According to r²SCAN, Ag on Ga's site in ZnInGaO4 [R3m] (ordered model, neutral) has a shortest Ag–O interatomic distance of 1.98 Å, a bond-stretching force constant k between Ag and its nearest O neighbor of 12.9 eV/Å², an Ag–O distance to the 2nd nearest O atom of 2.00 Å, an Ag–O stretching force constant for the 2nd nearest O atom of 11.0 eV/Å², a 3rd to 5th shortest Ag–O interatomic distance of 2.13 Å and an Ag–O bond-stretching force constant k (3rd–5th closest O atoms) of 4.5 eV/Å².